monoclinic ScBi<sub>4</sub>SbTe<sub>9</sub> in Cm
functional: r2SCAN+D3(BJ)
average electron effective mass: 0.26 m₀

LaNiGe in P63/mmc
functional: GGA-PBEsol
volume per atom: 21 Å3/atom

monoclinic BaSrSn<sub>2</sub>Se<sub>4</sub> in P2/m, Bi-on-Sn substitution (Bi<sub>Sn</sub>) (site 1 of 2), 1-in-8 replacement
functional: HSE06 hybrid DFT
remark: doubtful: it includes the strain energy of another functional's geometry
ΔE<sub>sub</sub>: 1.2 eV

Ga5Al3As4Sb4 in Cm, Sn substituting for Sb (site 1 of 4), 1 in 8
functional: GGA-PBEsol
remark: doubtful
net spin magnetization integrated over the cell: 0.488 Bohr magnetons
highest spin magnetic moment among all atomic sites: 0.060 Bohr magnetons

rhombohedral Pd<sub>3</sub>AuBi<sub>6</sub>Sb<sub>2</sub> in R-3
functional: SevenNet-0 (machine-learned potential)
heat of formation: -0.2 eV per atom

orthorhombic Ga<sub>3</sub>AlBAs<sub>5</sub> in Imm2
functional: r2SCAN meta-GGA
cell parameter a: 3.861 Å
cell length b: 3.871 Å
lattice parameter c: 27.91 Å

rhombohedral MgCdHg<sub>3</sub>S<sub>5</sub> in R3m
functional: PET-OMAD-S (machine-learned potential)
stiffness matrix element C44: 13.46 GPa
ν<sub>H</sub>: 0.380
longitudinal wave velocity of the polycrystalline aggregate: 3.597 km s⁻¹
transverse wave speed c<sub>T</sub> in a polycrystalline solid: 1.583 km s⁻¹
Debye temperature from elastic constants: 182.9 K

tetragonal Cs<sub>3</sub>LaI<sub>6</sub> in P4<sub>2</sub>/m
functional: HSE06 hybrid DFT
calculated max. energy gap near E<sub>F</sub>: 4.350 eV
calculated HOMO-LUMO gap: 4.350 eV